First-principles data

formula	system	theory	remark	result
*SiHF → *SiF + *H on TaSi$_2$(10$\bar{1}$2) (Si-terminated)	-	optB88-vdW//rev-vdW-DF2	the same calculation in rev-vdW-DF2 missed its lab check; the surface itself rearranges	reaction barrier measured from the adsorbed reactant 0.22 eV
scission of surface-bound RuO(OH) into surface-bound RuO and OH on Ru(0001)	-	optB88-vdW//rev-vdW-DF2	the same calculation in rev-vdW-DF2 missed its lab check	reaction barrier measured from the adsorbed reactant 0.72 eV
reaction Mo((CH3)3CNH)((CH3)3CN)(NH)* → Mo((CH3)3CNH2)((CH3)3CN)N* on Mo/N-terminated β-Mo2N(001)	-	rev-vdW-DF2	this method missed its lab check	reaction barrier measured from the adsorbed reactant 2.02 eV
the reaction HCl* → Cl* + H* on Si-terminated ZrSi2(021) (axes c < a < b)	-	optB88-vdW//rev-vdW-DF2	the same calculation in rev-vdW-DF2 missed its lab check; the saddle is mainly another motion than the bond's breaking	reaction barrier measured from the adsorbed reactant 0.04 eV; apparent activation energy relative to the gas-phase reactant -0.20 eV
the reaction Rh(CH3C(O)CHC(CH2)O)(cod)* → Rh(cod)* + CH3C(O)CHC(CH2)O* on Rh(211)	cod: 1,5-cyclooctadiene	rev-vdW-DF2	this method missed its lab check	reaction barrier measured from the adsorbed reactant 0.75 eV
reaction Ti(CH3)2Cp2* → Ti(cyclo[CCHCHCHCH])(CH3)2(Cp)* + H* on Si-terminated C54-TiSi2(111) precovered with 17.6 Ti per nm²	in-plane cell area 1.82 nm²	r2SCAN+rVV10//rev-vdW-DF2	the same calculation in rev-vdW-DF2 missed its lab check on clean surfaces' barriers; the program warned about an electronic state; it may split as it lands; may include the slab's own magnetism; the barrier may be too low, as DFT didn't follow the whole path	reaction barrier measured from the adsorbed reactant 0.05 eV
surface reaction O$_2$_ads → 2 O_ads at the Al/Ir-terminated (110) surface of IrAl	-	RPBE//rev-vdW-DF2	it probably has a faster way to split; the saddle is mainly another motion than the bond's breaking	reaction barrier measured from the adsorbed reactant 0.06 eV; apparent activation energy relative to the gas-phase reactant -0.46 eV
elementary step SiCl$_2$CH$_2$CHCH$_2$* → CH$_2$CHCH$_2$* + SiCl$_2$* on CoSi(100) with mixed Co/Si termination	-	RPBE//rev-vdW-DF2	-	reaction barrier measured from the adsorbed reactant 0.91 eV
cyclo[CH$_2$CH$_2$CH$_2$CHCH]* to cyclo[CH$_2$CH$_2$CHCHCH]* + H* over Ru/Si-terminated CsCl-type RuSi(110)	-	optB88-vdW//rev-vdW-DF2	the same calculation in rev-vdW-DF2 missed its lab check	reaction barrier measured from the adsorbed reactant 1.05 eV; apparent activation energy relative to the gas-phase reactant 0.03 eV
reaction chd* → cyclo[CH2CHCHCHCHCH]* + H* on Mo(110) precovered with 10.7 H per nm²	1.12 nm² cell, chd: 1,3-cyclohexadiene	RPBE//rev-vdW-DF2	-	reaction barrier measured from the adsorbed reactant 0.27 eV; TS energy shift, covered minus clean surface, gas-referenced 0.42 eV
CNH* → CN* + H* step on the Si-terminated IrSi(011) slab (axes b < a < c)	-	optB88-vdW//rev-vdW-DF2	the same calculation in rev-vdW-DF2 missed its lab check	reaction barrier measured from the adsorbed reactant 1.33 eV
*CH$_3$CHCH$_2$ → *CH$_3$CCH$_2$ + *H on the N/Ti-terminated TiN(100) facet	-	r2SCAN+rVV10//rev-vdW-DF2	the same calculation in rev-vdW-DF2 missed its lab check	reaction barrier measured from the adsorbed reactant 1.49 eV; apparent activation energy relative to the gas-phase reactant 0.84 eV
elementary step Rh(PF$_3$)$_3$* → Rh(PF$_3$)$_2$* + PF$_3$* on Si-terminated RhSi(011) in the MnP structure (b < a < c setting)	-	optB88-vdW//rev-vdW-DF2	the same calculation in rev-vdW-DF2 missed its lab check	reaction barrier measured from the adsorbed reactant 0.70 eV
*SiHI → *SiI + *H on NiSi$_2$(111) (Si-terminated)	-	optB88-vdW//rev-vdW-DF2	the same calculation in rev-vdW-DF2 missed its lab check	reaction barrier measured from the adsorbed reactant 0.33 eV
the reaction CH3N(CH3)CHC(CH3)O* → CH3N(CH)CH3* + CH3CO* on Ni-terminated δ-Ni2Si(100) (axes b < a < c)	-	r2SCAN+rVV10//rev-vdW-DF2	the same calculation in rev-vdW-DF2 missed its lab check	reaction barrier measured from the adsorbed reactant 1.38 eV
reaction HMe-amd* → Me-amd* + H* on Cu(111)	HMe-amd: N,N'-dimethylacetamidine, Me-amd: N,N'-dimethylacetamidinate	rev-vdW-DF2	this method missed its lab check	reaction barrier measured from the adsorbed reactant 0.82 eV; apparent activation energy relative to the gas-phase reactant -0.18 eV
the reaction SiFCH3* → CH3* + SiF* on W(110)	-	r2SCAN+rVV10//rev-vdW-DF2	the same calculation in rev-vdW-DF2 missed its lab check	reaction barrier measured from the adsorbed reactant 0.32 eV
reaction Ti(cyclo[CCHCHCHCH])* → Ti* + cyclo[CCHCHCHCH]* on Si-terminated TiSi(210) (axes b < c < a)	-	optB88-vdW//rev-vdW-DF2	the same calculation in rev-vdW-DF2 missed its lab check	reaction barrier measured from the adsorbed reactant 1.61 eV
reaction Mo(N(CH3)2)4* → Mo(N(CH3)2)3* + N(CH3)2* on Si-terminated hexagonal MoSi2(10-11)	-	optB88-vdW//rev-vdW-DF2	the same calculation in rev-vdW-DF2 missed its lab check; the saddle has no imaginary mode on a rigid slab; further bonds break past the saddle	reaction barrier measured from the adsorbed reactant 0.11 eV; apparent activation energy relative to the gas-phase reactant -2.37 eV
the reaction Ir(cyclo[CCH2CH2CHCHCH2CH2CH])* → Ir* + cyclo[CCH2CH2CHCHCH2CH2CH]* on Ir(211)	-	optB88-vdW//rev-vdW-DF2	the same calculation in rev-vdW-DF2 missed its lab check; a much lower path may exist	reaction barrier measured from the adsorbed reactant 1.72 eV
COH* → OH* + C* on Al/Ni-terminated NiAl(110)	-	optB88-vdW//rev-vdW-DF2	the same calculation in rev-vdW-DF2 missed its lab check	reaction barrier measured from the adsorbed reactant 0.26 eV
the reaction AlH3(N(CH3)3)* → AlH2(N(CH3)3)* + H* on Al/Sc-terminated Al3Sc(111) precovered with 10.3 Sc per nm²	1.16 nm² cell	r2SCAN+rVV10//rev-vdW-DF2	the same calculation in rev-vdW-DF2 missed its lab check on clean surfaces' barriers; may include the slab's own magnetism; it may split as it lands; the saddle has no imaginary mode on a rigid slab	reaction barrier measured from the adsorbed reactant 0.10 eV
reaction Mo(CH3C(CH2)(CH3)N)((CH3)3CN)* → Mo((CH3)3CN)* + CH3C(CH2)(CH3)N* on Si-terminated Mo3Si(110)	-	optB88-vdW//rev-vdW-DF2	the same calculation in rev-vdW-DF2 missed its lab check	reaction barrier measured from the adsorbed reactant 0.92 eV
*SiI$_2$OCH$_3$ → *SiIOCH$_3$ + *I on NbSi$_2$(10$\bar{1}$2) (Si-terminated)	-	rev-vdW-DF2	this method missed its lab check	reaction barrier measured from the adsorbed reactant 0.09 eV